Computed values

The S–Ga complex (SC–GaSi) in 4H-silicon carbide (P6_3mc) (4H polytype, charge 0, spin 1/2, on the hexagonal site of C and the hexagonal site of Si, about C1 symmetry, nucleus: Si with 3 C at 1.83 to 1.84 Å and 1 S at 2.19 Å, with the most spin) was studied in PBEsol on HSE06 geometries (remark: may not be the lowest state of this charge; the cell is far too small for this state; sensitive to the k-mesh; the isotropic part lacks core polarization), where its isotropic ²⁹Si hyperfine coupling a equals -22.0 MHz and its axial ²⁹Si hyperfine coupling b (A∥ = a + 2b) equals -11.5 MHz.
Within optB86b-vdW on r2SCAN geometries, K diffusion by exchange with a vacancy in ScAl (Pm-3m) (at a Sc lattice site with a paired Sc vacancy, rich limits bounded by the pure elements or by spontaneously forming vacancies, no competing compounds included) (remark: the same calculation in r2SCAN missed its lab check; the whole cell distorts, so it may depend on the cell's size; may not be converged with the cell's size; an upper bound; diffusion in real samples may be far faster) is found to have an activation energy of diffusion with equilibrium vacancies (Sc-rich) of 2.80 eV and an activation energy of diffusion with equilibrium vacancies (Al-rich) of 1.85 eV.
Within r2SCAN+rVV10, a single In adatom at a triangular-microfacet step edge (B step) on the (0001) face of Hf (remark: the slab's magnetism may be an artefact) is found to have an energy at the step's foot relative to the terrace of -0.657 eV.
The band of the bend of OH bonded to Ga and W (mixed with the W-F stretch of F bonded to W; the lower in wavenumber of 2 such; one mode per cell) at the reacting site after the step O-H* + WF6 → O-WF5* + HF on amorphous InGaZnO4 surface with 6.9 OH groups per nm² (lateral cell size 1.2 nm²) was studied in rev-vdW-DF2 (remark: not checked against measurements; one small patch, and a learned potential made the glass; the product may have lower forms), where its infrared intensity (per cell, field normal to the surface) equals 57 km/mol.